DFT results

1. Cs2SrZn2Se2S2 [C2/m]: optB86b-vdW (remark: doubtful: it includes the strain energy of another functional's geometry) energy of mixing from Cs2SrZn2Se4 and Cs2SrZn2S4 in the C2/m structure -8.031 meV/atom